| Crystal | System | Functional | Remark | ¹¹⁵In quadrupolar coupling constant C_Q [MHz] | Quadrupolar asymmetry |
|---|---|---|---|---|---|
| low-density non-crystalline InGaZnO₄ (mass density 5.24 g/cm³) | In atom (bonded to 4 O and 1 H; to 6 O without the defect; 1.93 Å from the defect) at an O vacancy holding two H (charge 0; as two H on metals; the missing O was bonded to 2 In and 2 Zn; nearest metals Zn at 2.1 Å, In at 2.2 Å, Zn at 2.6 Å, In at 3.2 Å and Ga at 3.4 Å) | r2SCAN | such values missed their lab check, which had only other elements; a learned potential made the glass; includes a lasting rearrangement of the glass; the sign means little, as η is near 1 | -194 | 0.90 |